Computed values

formula & space group & case & functional & remark & result \\
\hline
IrO2 & #136 & Ar diffusing interstitially & PBEsol on rescaled r2SCAN geometries & not checked against measurements; the small cell strains the saddle, raising its energy & migration barrier for 3D diffusion without ZPE correction 2.76 eV; Em for 3D diffusion (incl. r2SCAN ZPE) 2.75 eV \\
pristine surface of amorphous Al2O3 & - & N atom (bonded to 2 C, and to Al of the surface) of intact adsorbed pyridine, adsorption density 0.90 nm⁻² & r2SCAN ΔSCF on r2SCAN+rVV10 geometries & not checked against measurements; one small patch, and a learned potential made the glass; a bond of the surface opens & initial-state part of the N 1s shift (relative to N bonded to 2 C in gaseous pyridine) 3.36 eV \\
bare InAs(110) & - & band of the In-Cl stretch of Cl bonded to In (one mode per cell) at the reacting site after the step HfCl4 → HfCl3* + Cl*, 1.6 nm² cell & DFT-PBEsol & not checked against measurements; the product may have lower forms & per-cell infrared absorption intensity for light polarized normal to the surface 5.5 km/mol \\
Pca2_1 Hf0.5Zr0.5O2(111) ferroelectric capacitor with Pt(111) electrodes under short-circuit boundary conditions & - & 6 cation planes thick, ordered alloy, fcc Pt strained to fit the film, abrupt single-domain model, polarization counted from cubic fluorite, with 1/2 O removed and 1/2 N added for each outermost cation at its top interface, polarized away from the top interface & RPBE on r2SCAN+rVV10 geometries & the same calculation in HSE06 missed its lab check & electron barrier height for polarization directed away from the interface 1.84 eV; electron barrier height for polarization directed toward the interface 2.08 eV; hole barrier height for polarization directed away from the interface 2.30 eV; Φp (P pointing toward the interface) 2.06 eV \\
amorphous In-Ga-Zn oxide (In:Ga:Zn = 2:1:2) & - & Zn atom (bonded to 5 O; 4.00 Å from the defect) at an O vacancy holding one H (charge -1; as H on metal; the missing O was bonded to 1 In, 1 Ga and 1 Zn; nearest metals Ga at 1.8 Å, Zn at 1.9 Å, Zn at 2.5 Å, In at 2.7 Å and Ga at 3.6 Å) & HSE06 on r2SCAN geometries & such values missed their lab check; a learned potential made the glass; it may ionize in a larger cell; metals trap two of the electrons, and in HSE06 such forms are almost never as stable as charge +1 & C_Q(⁶⁷Zn) 17.0 MHz \\
hydroxylated (101) surface of α-cristobalite SiO2, 4.9 OH nm⁻², all single silanols & - & reaction O-H* + Co(EtCp)2 → O-Co(EtCp)* + EtCpH (first ligand exchange), 1.63 nm² surface cell & RPBE//r2SCAN+rVV10 & r2SCAN+rVV10 missed its lab check on barriers; a spin crossing wasn't calculated & barrier height referenced to the adsorbed state 1.79 eV; transition state energy with respect to the isolated reactants 2.02 eV; reverse activation energy from the adsorbed products 0.67 eV \\
m-HfO2 & - & C_O-Ca_Hf associate, ground-state configuration in each charge state & hybrid DFT (HSE06) & the supercell may bias an open shell's anisotropy; not checked against measurements & dE_f/dε_∥ ((001) biaxial strain, tension positive, charge state -1, EF = E_VBM) -304 meV/%; formation energy change per unit tensile strain under [100] uniaxial stress, q = -1, EF at the valence band maximum -153 meV/% \\
the gas-phase silylation TaBr5 + Si2Cl6 → Ta(SiCl3)Br4 + SiBrCl3 & - & - & transition-state theory with Eckart tunneling on PW6B95-D3(BJ)//ωB97X-D3(BJ) & not checked against measurements & log10 of the bimolecular rate constant in cm³/(molecule·s) at 100 °C (high-pressure limit) -38.3; log10 of the bimolecular rate constant in cm³/(molecule·s) at 200 °C (high-pressure limit) -33.6; log10 of the bimolecular rate constant in cm³/(molecule·s) at 300 °C (high-pressure limit) -30.5; log10 of the bimolecular rate constant in cm³/(molecule·s) at 400 °C (high-pressure limit) -28.4 \\
cubic Y2O3 & - & Ca_Y-V_O associate, charge 0, spin 1/2, on the Y site with 6 O at a mean 2.28 Å, about C1 symmetry, nucleus: O with 4 Y at 2.22 to 2.36 Å, 2.22 Å from the atom with the most spin & PBEsol on HSE06 geometries & - & isotropic ¹⁷O hyperfine constant A_iso -11.2 MHz; axial component of the ¹⁷O hyperfine tensor, (A∥ − A_iso)/2 -2.68 MHz; oxygen-17 quadrupole coupling constant (QCC) 0.80 MHz; spin-up minus spin-down electron count in the atom's Voronoi cell 0.048 electrons \\
NbSi2 & #180 & free-standing (10-10) slab, 1.2 nm thick,, [1-210] transport at 300 K, 17-atomic-layer slab with two Si-terminated surfaces, each cleaved 0.66 Å above the underlying Si layer & PBEsol + non-self-consistent spin-orbit coupling on rescaled r2SCAN geometries & not checked against measurements & ballistic conductance per unit width at E − EF = -0.2 eV 3.35 G₀/nm; ballistic conductance per unit width at E − EF = -0.1 eV 3.64 G₀/nm; ballistic conductance per unit width at E − EF = +0.1 eV 4.03 G₀/nm; ballistic conductance per unit width at E − EF = +0.2 eV 3.88 G₀/nm \\
gaseous trifluoroiodomethane (CF3I) & - & I atom (bonded to C), molecule in vacuo & all-electron r2SCAN ΔSCF on r2SCAN+rVV10 geometries & - & I 3d5/2 XPS chemical shift referenced to the I atom bonded to H in the free HI molecule 0.03 eV \\
gaseous nitrosyl fluoride (FNO) & - & N atom (bonded to O and F), molecule in vacuo & all-electron r2SCAN ΔSCF on r2SCAN+rVV10 geometries & - & N 1s binding energy shift relative to N bonded to 3 H in gas-phase NH3 7.52 eV \\